Calculated properties

According to RPBE, ordered SnSi1.5Ge1.5C (space group #8) has a N(E) within ~0.4 eV of EF of 0.141 states/eV per atom.

According to DFT (PBEsol), a (11-20)-oriented surface of ScTlSe2 (space group #166) (3.9 Å slab) has an electron affinity of 3.60 eV.